First-principles data

Formula	Case	Method	Remark	Oxygen-17 quadrupolar coupling C_Q [MHz]	Electric field gradient asymmetry parameter
amorphous InGaZnO₄ (a-InGaZnO₄)	O atom (bonded to 1 In, 1 Ga and 2 Zn; 2.82 Å from the defect) at an O vacancy (charge +2; the missing O was bonded to 2 In and 2 Ga; nearest metals Ga at 2.2 Å, In at 2.3 Å, Ga at 2.3 Å, In at 2.7 Å and Zn at 3.0 Å)	r2SCAN	such values missed their lab check; a learned potential made the glass; includes a lasting rearrangement of the glass	2.21	0.72